Simulation summary

With PBEsol, we obtain for a FeAl6Si2(10-10) slab (P-62m, hexagonal) (11.5 Å film) a workfunction of 3.91 eV. With revTPSS, we obtain for V_Sr^0 in a sheet of SrGe2As2 (35-atom cell) (remark: doubtful) a workfunction of 4.76 eV. With TM, we obtain for the (11-20) surface of BaCuSi (P-6m2) (6.2 Å film) a workfunction of 2.69 eV. Calculations on a BaSc2S3(11-20) slab (P-3m1, trigonal) (9.5 Å film) with optB88-vdW yield a workfunction of 2.44 eV. With HISS, we obtain for an Ag9Cu(110) slab (C2/m, monoclinic) (11.2 Å film) a workfunction of 4.03 eV. Calculations on a Zr5CN4(010) slab (Immm, orthorhombic) (6.9 Å film) with r2SCAN yield a workfunction of 2.39 eV. With HISS, we obtain for the (10-10) surface of BaIrGa2 (R-3m) (12.3 Å film) a workfunction of 3.20 eV. With SCAN+rVV10, we obtain for the (100) surface of CaFeSn3 (I4mm) (9.4 Å film) (remark: doubtful: the cells may differ in a second way, such as a distortion that only some of them made, so their differences needn't come from the stated change) a workfunction of 4.06 eV. Calculations on a SrTiIr(100) slab (P4/nmm, tetragonal) (4.3 Å film) with PBEsol yield a workfunction of 2.54 eV. Calculations on a (11-20) film of SrRh2Zn (about 11 Å thick (on the ordered crystal's own axes), with Co for the outermost Rh) with HSE06 yield a workfunction of 3.37 eV. With r2SCAN, we obtain for a (110) film of CoGaGe (about 10 Å thick (on the ordered crystal's own axes)) a workfunction of 4.73 eV. Calculations on the (10-11) surface of FeNi6 (R-3) (4.1 Å film) with HISS yield a workfunction of 3.93 eV.